DFT results

compound & symmetry & theory & bulk modulus B [GPa] \\
\hline
La4SnAsTe2 & P2/m & r²SCAN & 56 \\